Calculated properties

Task: estimate the SOGGA result for In2Ga3Al3As8 (space group P3m1, trigonal).
Answer: calculated smallest direct gap 0.289 eV